Calculated properties

quartz (O2Si) (space group P3221, No. 154), C on the O site (C(O)), charge -1, spin 1/2, about C1 symmetry, nucleus: O with 2 Si at 1.60 to 1.65 Å, 2.81 Å from the atom with the most spin | HSE | PAW-sphere p spin population of the atom: 0.021 electrons